Computed values

hexagonal Mg3BN3 (magnesium boron nitride) [P6_3/m], at 12 GPa by DSH → calculated direct band gap 4.684 eV
monoclinic Cd1 Cu2 S1 Se2 Si1 Te1 [Cm] by optB86b-vdW → electron effective mass m* 0.09 m₀
tetragonal Ag1 Cu5 Ru2 [P4/mmm] by LDA (remark: doubtful: it includes the strain energy of another functional's geometry) → formation enthalpy 0.3 eV per atom
monoclinic Ge5 P6 Si1 [Cm] by r²SCAN+D3(BJ) → formation enthalpy 0.0 eV per atom
Zr2SiGeO8 [I-4m2], -1% biaxial strain in the (110) plane by PBEsol → min. optical phonon freq. at Γ (imag. as negative) 105.1 cm-1, orientationally averaged electronic relative permittivity εr,∞ 4.334, directionally averaged long-wavelength refractive index 2.082
hexagonal Cu2 Mg1 Sc1 [P6_3/mmc] by LDA → cell volume per atom 16 Å³/atom
indium antimonide-I by HSE06 → calculated energy band gap 0.3 eV; vs observed: band gap 0.17 eV (sphalerite, 300 K, direct)
tetragonal Ca1 Cu2 Ge1 Te4 [I-42m], (100) plane strained biaxially by -2.4% by HSE03 → calculated direct band gap 1.520 eV, E_strained − E_unstrained 4.007 meV atom⁻¹, mean in-plane stress (negative in compression) -0.874 GPa
tetragonal Hf1 Pd2 Sr1 [P4/mmm] by r²SCAN+rVV10 → cell volume per atom 21 Å³/atom
rhombohedral Cd3 Mg1 S1 Se3 [R3m], (0001) plane strained biaxially by +1% by HSE06 → cell volume per atom 28 Å³/atom
Ru3Rh2Pt [P3m1] by SevenNet-l3i5 (machine-learned potential) (remark: without LO-TO splitting) → top zone-centre optical mode 223 cm-1
tetragonal Pd1 Ti2 Zr1 [P4/mmm] by LDA → near-Fermi-level density of states (DOS, window half-width ≈ 0.2 eV) 0.920 states/eV per atom, average vF 2.925 10⁵ m/s
rhombohedral Au1 Cr1 S2 [R-3m], +2% (10-10) biaxial strain, out-of-plane dimension fixed by r²SCAN+rVV10 → net magnetization 0.0 Bohr magnetons per atom
ZrMnCoGe [F-43m], -1.5% biaxial strain in the (001) plane by r2SCAN → E_strained − E_unstrained 7.329 meV atom⁻¹, mean in-plane stress (negative in compression) -5.887 GPa
orthorhombic SrO2 (strontium peroxide) [Cmcm], uniaxial strain ε = +0.75% along [001] by G0W0+BSE → binding energy of the lowest Q = 0 exciton 2.518 eV, refractive index at 589 nm including excitonic effects 1.655
trigonal Al1 Br1 Hg1 S1 [P3m1] by vdW-DF3-opt2 → formation enthalpy -0.9 eV per atom
MgCu2-type LaCo2 by rVV10 → cell volume per atom 17 Å³/atom
tetragonal P1 Sn1 Sr1 [P4/nmm] by PBEsol → formation enthalpy -0.8 eV per atom
ReMo3Se8 [P-6m2] by rVV10 (remark: without LO-TO splitting) → top zone-centre optical mode 328 cm-1
hexagonal As1 Hf4 N2 Sn1 [P-6m2] by PET-OMat-S (machine-learned potential) (remark: without LO-TO splitting) → top zone-centre optical mode 479 cm-1
tetragonal Ca1 Ru1 Si2 Zn1 [I-4m2] by HSE06 → K0 112 GPa
tetragonal C1 N3 Zr4 [I4/mmm] by r2SCAN → near-Fermi-level density of states (DOS, window half-width ≈ 0.2 eV) 0.275 states/eV per atom
Ni6Ga4AlIn [I4/mmm] by HSE06 (remark: without LO-TO splitting) → top zone-centre optical mode 263 cm-1
Mg3ScGaO6 [R3m] by r²SCAN+D3(BJ)-ATM (remark: without LO-TO splitting) → top zone-centre optical mode 713 cm-1